crystal, symmetry, case, functional, remark, result
CdMgSSe, P4/mmm, "Au incorporated on the Mg sublattice (AuMg), 1 in 8", MACE-MPA-0 (machine-learned potential), -, ΔE_sub 3.04 eV
Pb8S3SeTe4, R-3m, "neutral Se-on-Pb antisite defect (SePb) (next to 3 S and 3 Te), 32-atom cell", DD-RSH-CAM+SOC, -, calculated largest energy gap near the Fermi level 0.347 eV; calculated E_gap (HOMO-LUMO) 0.347 eV
F6MoSr, R-3, -, GGA-PBEsol, -, elastic stiffness c33 50.29 GPa; elastic stiffness c44 41.41 GPa; max. atomic spin moment ms 1.234 μB; ν_VRH 0.314
(010)-oriented Hf3PTe3 surface, P2_1/m, 7.6 Å film, r²SCAN, doubtful, average DOS within approximately ±0.2 eV of the Fermi level 0.437 states/eV per atom